Computed values

Y₂In₃Ga₃N₈ [P3m1, #156] by HSE06 -> crystallographic density Dx 6.021 g/cm3, mean NN distance 2.058 Å, a-axis lattice constant 3.461 Å, lattice constant c 22.43 Å, average distance from the Y site to its 4 nearest neighbors 2.198 Å
Zr₂TiIr₂In₃ [Amm2, #38] by v2-sregTM (remark: doubtful) -> density of electronic states g(E) within roughly 0.2 eV on either side of the Fermi level 0.337 states/eV per atom